DFT results

When InNiAuPd (Pmmm, #47) is calculated with PBEsol, the density of states within about 0.2 eV of the Fermi energy is 0.269 states/eV per atom, the mean Fermi velocity ⟨v_F⟩ is 4.211 10⁵ m/s, the G_VRH is 64.27 GPa, the Young's modulus (Voigt–Reuss–Hill average) is 171.0 GPa, the isotropically averaged Drude plasma energy is 3.559 eV and the ρ_0λ averaged over transport directions is 24.69 10⁻¹⁶ Ω m². We ran HISS on TaNi3 (Pm-3n) and found that its density of states within about 0.2 eV of the Fermi energy is 0.518 states/eV per atom. We ran WC on ZnNaK2F6 (Fm-3m, #225) (remark: doubtful: the average over energy may be far from the value at the Fermi level itself, and can even change the other way) and found that its density of states within about 0.2 eV of the Fermi energy is 0.843 states/eV per atom. We ran r2SCAN on Pt3WMg2 (P4/mmm, #123) and found that its density of states within about 0.2 eV of the Fermi energy is 0.360 states/eV per atom, its isotropically averaged Drude plasma energy is 5.654 eV, its free-carrier plasma energy in the ab plane is 6.153 eV, its Drude ħω_p (c-axis component) is 4.492 eV, its ρ_0λ averaged over transport directions is 12.77 10⁻¹⁶ Ω m² and its basal-plane ρλ is 11.10 10⁻¹⁶ Ω m². We ran r2SCAN on Zr2NbN3 (Immm) and found that its density of states within about 0.2 eV of the Fermi energy is 0.333 states/eV per atom, its isotropically averaged Drude plasma energy is 7.420 eV and its ρ_0λ averaged over transport directions is 7.801 10⁻¹⁶ Ω m². We ran r2SCAN+SOC on AuPt (P-3m1, #164) and found that its density of states within about 0.2 eV of the Fermi energy is 0.774 states/eV per atom and its mean Fermi velocity ⟨v_F⟩ is 4.668 10⁵ m/s. When Ag3Ga (P-6m2, #187) (constrained to the AuAg3 lattice) is calculated with r2SCAN, the density of states within about 0.2 eV of the Fermi energy is 0.232 states/eV per atom, the isotropically averaged Drude plasma energy is 7.649 eV, the free-carrier plasma energy in the ab plane is 7.542 eV, the Drude ħω_p (c-axis component) is 7.860 eV, the ρ_0λ averaged over transport directions is 10.98 10⁻¹⁶ Ω m² and the basal-plane ρλ is 10.58 10⁻¹⁶ Ω m². When SrHg2In2 (I4/mmm) (on the lattice of SrHg2Al2) is calculated with PBEsol+D3(BJ), the density of states within about 0.2 eV of the Fermi energy is 0.334 states/eV per atom.